First-principles data

formula & space group & case & method & calculated widest gap near the Fermi level [eV] & calculated gap between filled and empty levels [eV] \\
\hline
CO$_8$Rb$_3$V & Cm, No. 8 & neutral missing O atom (site 4 of 6), 26-atom simulation cell & LDA+U & 1.667 & 1.667 \\
ordered In$_{0.5}$Al$_{0.5}$Sb & P$\bar{4}$m2, No. 115 & neutral missing In atom, 32-atom simulation cell & DFT (PBEsol) & 0.407 & 0.000 \\